Calculated properties

Q: What does r2SCAN with HSE06 band edges + a hydrogenic model with r2SCAN's band mass give for interstitial K in rutile SnO2 (P42/mnm) (in the growth that favours it most, with chemical potentials relative to the elements of -1.5 eV for K) (remark: a lower state may be missing; not checked against measurements)?
A: The energy of formation for net charge 0 with the electron chemical potential at the VBM is 5.83 eV.

Q: What does r2SCAN with HSE06 band edges give for interstitial H in cubic boron monoarsenide (F-43m, no. 216) (optimal growth conditions for doping, H at -0.71 eV on a chemical-potential scale where the pure element is 0) (remark: not checked against measurements)?
A: The energy of formation for net charge +1 with the electron chemical potential at the VBM is 2.40 eV, the energy of formation for net charge 0 with the electron chemical potential at the VBM is 3.07 eV, the energy of formation for net charge -1 with the electron chemical potential at the VBM is 4.13 eV and the midgap formation energy is 3.07 eV.

Task: estimate the r2SCAN+rVV10 with HSE06 band edges + a hydrogenic model with r2SCAN's band mass result for Li on Ge's site in alpha-GeTe (R3m) (in the growth that favours it most, with chemical potentials relative to the elements of -1.77 eV for Li and 0 eV for Ge) (remark: not checked against measurements).
Answer: energy of formation for net charge 0 with the electron chemical potential at the VBM 0.13 eV

Task: estimate the HSE06 result for Sb incorporated on the S sublattice in zinc blende ZnS (F-43m, no. 216) (Δμ$_{i}$ = 0 for all elements, relative to the elemental phases) (remark: not checked against measurements).
Answer: energy of formation for net charge -1 with the electron chemical potential at the VBM 5.31 eV